We ran DFT (LDA) on cubic CaF₂ (calcium fluoride) (Fm3̄m) (biaxial ε∥ = +0.5%, (111) plane) and found that its hole mass (harmonic mean over directions) is 1.808 m_e, its energy relative to the unstrained cell is 0.272 meV/atom and its mean in-plane stress, positive in tension is 0.763 GPa. When an ultrathin sheet of WMoS₂Se₂ (in-plane εxx = εyy = +2.25%) is calculated with HSE06@PBE, the calculated band gap is 1.72 eV. We ran DFT (r2SCAN) on tetragonal CaPd₂As₂ (I4/mmm) (biaxial ε∥ = -1.5%, (001) plane) and found that its lowest optical phonon at the zone centre (negative if imaginary) is 60.90 cm⁻¹. When tetragonal Fe₂PtPd (P4/mmm) (alternating spin-up and spin-down (100) planes) is calculated with DFT (PBE) (remark: doubtful: it includes the strain energy of another functional's geometry), the energy relative to the ferromagnetic start is 298.2 meV per Fe atom.